- Nb5V5Cr2 in Pmma, 2 + 2 superlattice: r²SCAN density 7.620 g/cm³, mean distance to the nearest neighbour 2.542 Å, lattice constant a 13.30 Å, lattice constant b 3.113 Å, lattice constant c 8.668 Å, mean distance from V to its 8 nearest neighbours 2.639 Å